Calculated properties

We ran r2SCAN meta-GGA on O18 Ta3 Y7 (space group P1̄) and found that its elastic constant C44 is 99.5 GPa, its elastic constant C55 is 95.0 GPa, its elastic constant C66 is 85.8 GPa, its elastic constant C14 is -2.3 GPa, its elastic constant C15 is -3.7 GPa and its elastic constant C16 is 28.4 GPa.